First-principles data

| compound | space group | system | method | remark | result | experiment |
|---|---|---|---|---|---|---|
| Cd4Se3Te | #8 | +2.4% isotropic strain within the (100) plane | r²SCAN | - | reciprocal of the direction-averaged inverse hole effective mass 0.243 m₀; E_strain 7.834 meV/atom; average in-plane stress (σxx + σyy)/2 (tensile > 0) 1.809 GPa | - |
| Ta4V5 | P-3m1 | on the lattice of Ta4Nb5 | SevenNet-0 (machine-learned potential) | - | elastic constant C44 23.92 GPa; polycrystalline Poisson's ratio ν (Hill average) 0.393; isotropic aggregate VP 3.438 km s⁻¹; S-wave velocity of the polycrystalline material 1.441 km s⁻¹; θD from the mean sound velocity 184.2 K | - |
| In3AlAs3P | #156 | - | PET-OMAD-S (machine-learned potential) | - | enthalpy of formation -0.24 eV/atom | - |
| InGaAlTe4 | #113 | ordered P-4 structure with 33% unlike-atom pairs | HSEsol | - | theoretical bandgap energy 0.00 eV | - |
| Li7TaO6 | #146 | under +1.5% shear between [11-20] and [1-100] | LMBJ | doubtful | conduction-band effective mass 5.23 m₀ | - |
| cadmium(II) sulfide | #186 | initial symmetry P63mc | HSE06 | - | theoretical bandgap energy 2.24 eV | CdS (phase not stated): band gap = 2.4 eV (bulk crystal) |
| Sc2Ni3Cu3 | #155 | - | r²SCAN | - | calculated density 7.040 g/cm^3; mean distance to the closest neighbouring atom 2.470 angstrom; lattice parameter a 7.076 angstrom; lattice parameter c 7.450 angstrom; avg. NN distance at the Sc site (12 neighbors) 2.704 angstrom | - |
| La6TaO12 | #148 | - | PBEsol | - | average DOS within approximately ±0.4 eV of the Fermi level 0.837 states/eV per atom | - |